PBEsol predicts that the band of the bend of CH bonded to two C and Hf (mixed with the C-C stretch of CH bonded to two C and Hf; the 4th highest in wavenumber of 6 such; 2 modes per cell) at the reacting site after the step O-H* + HfCp(NMe2)3 → O-Hf(C5H5)(NMe2)2* + HNMe2 on α-cristobalite SiO2(101) with 4.9 single silanols per nm² (1.6 nm² cell) (remark: not checked against measurements; the product may have lower forms) has an integrated IR absorption intensity per cell, polarised along the surface normal of 16 km/mol. r2SCAN+rVV10 gives the band of the Si-Si stretch of SiH3 bonded to Si (mixed with the motion of the slab's own bonds; 2 modes per cell) at the reacting site after the step Si2H6(g) → SiH3* + SiH3* (at an adatom and the nearest rest atom (bare Si and bare Si)) on clean Si(111)-2×2 with adatoms (cell area 1.5 nm²) (remark: not checked against measurements; this method's intensities are noisy on Si and Ge, and weak ones by twofold or more; the product may have lower forms; less sure, as it couples to atoms that were held) an integrated IR absorption intensity per cell, polarised along the surface normal of 4.3 km/mol. PBEsol gives the band of the bend of CH bonded to two C and Hf (mixed with the C-C stretch of CH bonded to two C; the 3rd highest in wavenumber of 8 such; one mode per cell) at the reacting site after the step O-H* + Hf(MeCp)2Me(OMe) → O-Hf(MeCp)2(OMe)* + CH4 on α-Al<sub>2</sub>O<sub>3</sub>(0001) (hydroxylated, bridging OH: 15.3 nm⁻²) (cell area 1.4 nm²) (remark: not checked against measurements; the product may have lower forms) an integrated IR absorption intensity per cell, polarised along the surface normal of 0.8 km/mol. rev-vdW-DF2 predicts that the band of the N-H stretch of NH bonded to two Si (one mode per cell) at the reacting site after the step N-HfCl3* + NH3 → N-HfCl2(NH2)* + HCl (earlier: HfCl4 binds at N-H and loses Cl as HCl) on β-Si<sub>3</sub>N<sub>4</sub>(0001) with surface densities of 6.0 nm⁻² for NH<sub>2</sub> and 6.0 nm⁻² for NH (cell area 1.5 nm²) (remark: not checked against measurements; the product may have lower forms) has an integrated IR absorption intensity per cell, polarised along the surface normal of 12 km/mol.